Computed values

B<sub>As</sub> in zinc-blende GaAs (F-43m) (charge 0, atom: As with 4 Ga at 2.40 to 2.49 Å, 4.4 Å from the defect) was studied in DFT-r2SCAN, where its ground-state partial charge on arsenic from Bader analysis equals -0.66 e and its Bader charge difference Δq of As (defective minus pristine crystal) equals 0.01 e.